Computed values

ωB97M-V//ωB97X-D3(BJ) run on gaseous Si(SiCl3)Cl2, name: dichloro(trichlorosilyl)silicon finished: proportion of Si 3p character in the extra electron's orbital in the optimised anion structure = 42 %, proportion of Cl 3p character in the extra electron's orbital in the optimised anion structure = 28 %, proportion of Si 3s character in the extra electron's orbital in the optimised anion structure = 25 %, residual weight of the relaxed anion's extra-electron orbital after projecting out the occupied free-atom shells = 4 %, root-mean-square (RMS) radius of the orbital occupied by the extra electron in the geometry-optimized anion = 2.1 angstrom
r2SCAN with half a core hole run on amorphous phase of In-Ga-Zn-O with 2:1:1 cation stoichiometry, O atom (neighbours In at 2.07 Å (which has 5 O), In at 2.12 Å (6 O), In at 2.15 Å (6 O)), pristine, quenched model 1, 1 eV broadening, energies calibrated against the measured ZnO peak (remark: such values missed their lab check; a learned potential made the glass) finished: O K-edge XAS peak position (5th of 5 peaks) = 545.6 eV
DFT-r2SCAN run on amorphous InGaZnO4 (cooled at 3 K/ps) (remark: a learned potential made the glass; not checked against measurements) finished: average effective electron mass = 0.235 m0
rev-vdW-DF2 run on reaction Ti(N(CH3)2)* → Ti(CH3NCH2)* + H* on Si-terminated C49-TiSi2(021) (axes a < c < b) (remark: the barrier may be too low, as DFT didn't follow the whole path) finished: r(C···H) of the scissile bond in the transition structure = 1.79 angstrom, ν_imag of the transition state (magnitude, slab frozen) = 314 1/cm, total net Bader charge of the adsorbed species in the TS geometry = 0.70 e, change in forward activation energy on including zero-point energy = -0.16 eV